DFT results

CuZr<sub>3</sub>Mg<sub>2</sub> (space group P4/mmm); MACE-MPA-0 (machine-learned potential) (remark: doubtful: the cell is unstable against strain in DFT); Voigt–Reuss–Hill shear modulus: 27.88 GPa; Young's modulus E in the Hill approximation: 73.37 GPa; elastic stiffness c11: 105.7 GPa; elastic stiffness c12: 51.11 GPa; elastic stiffness c13: 59.31 GPa; elastic stiffness c33: 65.83 GPa
ZrS2 (space group P63mc), -1.5% biaxial strain in the (0001) plane; BEEF-vdW; computed lowest direct band-gap energy E<sub>dir</sub>: 1.706 eV
CaScNi2Al4 (space group Amm2); PBEsol; Debye temperature derived from elastic moduli: 485.9 K
Ga<sub>3</sub>AlMg<sub>2</sub>O<sub>8</sub> (space group R-3m), [11-20]–[1-100] shear strain: +3%; r2SCAN; mean distance to the closest neighbouring atom: 1.948 Å; shortest Al–neighbor distance in the first coordination shell: 1.930 Å; largest Al–ligand distance in the first coordination shell: 1.937 Å
AlIn<sub>5</sub>P<sub>4</sub>As<sub>2</sub> (space group P3m1), under biaxial strain of +2.4% in the (0001) plane, other dimensions fixed; PET-MAD-S 1.6 (machine-learned potential); lowest zone-center optical phonon frequency (negative if imaginary): 33.49 cm^-1
Rh<sub>7</sub>W (space group Fm-3m); BLYP; average volume per atom: 15.0 Å3/atom
Tl<sub>2</sub>Y<sub>2</sub>SSe<sub>3</sub> (space group P3m1); LDA; formation energy: -1.42 eV/atom
CuW (space group P6<sub>3</sub>/mmc); TM; average volume per atom: 14.9 Å3/atom
ZnMnSi (space group P4/nmm); r2SCAN (remark: not the ground state); lowest zone-center optical phonon frequency (negative if imaginary): 106.7 cm^-1
IrB<sub>2</sub> (space group Pmmn); HSE06; average volume per atom: 9.4 Å3/atom
RhBaSi<sub>3</sub> (space group I4mm); SevenNet-0 (machine-learned potential); formation energy: -0.59 eV/atom
SnAlMo<sub>4</sub>C<sub>2</sub> (space group P-6m2); PBEsol; lowest zone-center optical phonon frequency (negative if imaginary): 58.64 cm^-1; ρ<sub>ab</sub> (phonon-limited, 300 K): 28.59 micro-ohm cm; phonon resistivity ρ<sub>ph</sub> parallel to c at room temperature: 120.7 micro-ohm cm; electron-phonon coupling parameter: 0.798; electron mean free path λ (300 K): 2.599 nm